First-principles data

Crystal	System	Theory	Remark	Surface stress along the 7.29 Å cell edge (tensile positive) [N/m]	Surface stress σs perpendicular to the 7.29 Å cell vector (negative if compressive) [N/m]	Absolute value of the shear surface stress τxy with x parallel to the 7.29 Å lattice vector [N/m]
freestanding (111)-oriented monoclinic Hf0.5Zr0.5O2 (P21/c) thin film with a thickness of 8 cation layers	4 H2O adsorbed on each side of the slab per 49 Å² cell, alternating Hf and Zr cation planes	r²SCAN+rVV10	not checked against measurements	1.27	-0.58	0.34